First-principles data

When cyclo[CCCH(O)CHCH]* + O* → cyclo[CCCCH(O)CH]* + OH* on Ru(10-15) is calculated with RPBE//rev-vdW-DF2, the activation barrier from the separately adsorbed reactants is 1.70 eV.